First-principles data

Formula  Case  Method  Remark  Adsorbate formation energy averaged over the layer, 0.8 nm⁻², with chemical potentials set by Al(s), CH$_{4}$(g) and H$_{2}$(g) [eV]  Adsorbate formation energy averaged over the layer, 5.7 nm⁻², with chemical potentials set by Al(s), CH$_{4}$(g) and H$_{2}$(g) [eV]  Adsorbate formation energy averaged over the layer, 8.1 nm⁻², with chemical potentials set by Al(s), CH$_{4}$(g) and H$_{2}$(g) [eV]  Adsorbate formation energy averaged over the layer, 8.9 nm⁻², with chemical potentials set by Al(s), CH$_{4}$(g) and H$_{2}$(g) [eV]  Adsorbate formation energy averaged over the layer, 9.7 nm⁻², with chemical potentials set by Al(s), CH$_{4}$(g) and H$_{2}$(g) [eV]  Adsorbate formation energy averaged over the layer, 10.6 nm⁻², with chemical potentials set by Al(s), CH$_{4}$(g) and H$_{2}$(g) [eV]
η2-CuAl(001) (Al/Cu-terminated, axes b < c < a) with an Al(CH$_{3}$) adlayer  surface cell area 1.23 nm²  optB88-vdW//rev-vdW-DF2  not checked against measurements  0.12  -0.10  -0.09  0.11  0.26  0.41